DFT results

Compound; Space group; System; Theory; Remark; Result
Ga4AlSb2As3; Cm, monoclinic; -; r²SCAN; -; "hole mass (harmonic mean over directions) 0.115 m_e; energy of mixing from Ga4AlSb5 and Ga4AlAs5 in the Imm2 structure 21.68 meV/atom"
AlGa7P2As6; Cm, monoclinic; -; GGA-PBEsol; -; "hole mass (harmonic mean over directions) 0.122 m_e; energy of mixing from Ga4PAs3 and Al4PAs3 in the Amm2 structure 1.629 meV/atom"
ZrSSe; P3m1, trigonal; two-dimensional crystal, layer count 1; PBE+D3(BJ); -; hole mass (harmonic mean over directions) 0.203 m_e
Zn4Zr2SiGeN8; P1, triclinic; -; DFT-LDA; doubtful; hole mass (harmonic mean over directions) 2.829 m_e
In3Al2GaZn3O12; Cm, monoclinic; -; GGA-PBE; doubtful; hole mass (harmonic mean over directions) 1.551 m_e
1T-SnSe2; P-3m1; sheet, 5 layers; PBE+D3(BJ); -; hole mass (harmonic mean over directions) 1.147 m_e
WMoS2Se2; Cm, monoclinic; -; optB88-vdW; -; hole mass (harmonic mean over directions) 0.844 m_e
SiGe5N8; R-3m, rhombohedral; -; GGA-PBE; -; "hole mass (harmonic mean over directions) 0.782 m_e; energy of mixing from Si3N4 and Ge3N4 in the Fd-3m structure 2.157 meV/atom"
Sn3SiGe2O12; P2, monoclinic; -; GGA-PBE; doubtful; hole mass (harmonic mean over directions) 5.802 m_e
antimony selenide; Pnma, orthorhombic; two-dimensional crystal, 2-layer-thick film; PBE+D3(BJ); -; hole mass (harmonic mean over directions) 0.800 m_e
La4AlGa3O12; R-3, rhombohedral; -; GGA-PBEsol; doubtful; hole mass (harmonic mean over directions) 1.702 m_e
YAlO3; R32; -; GGA-PBE; doubtful; hole mass (harmonic mean over directions) 1.711 m_e